crystal & system & theory & remark & Bader charge of the Y atom [e] & Q_Bader(ligands, total) [e] & displacement of the Y atom away from the surface [Å] & bond length from the Y atom to its nearest bonded surface atom [Å] & number of unbroken bonds between the Y atom and the surface \\
\hline
clean (111) surface of bixbyite Y2O3 & top Y atom (originally bonded to 5 O) carrying 2 CF3COO (the surface has 2 H on its O atoms), 1.94 nm² cell & r2SCAN+rVV10 & a state may be metastable & 2.16 & -1.75 & -0.01 & 2.08 & 3 \\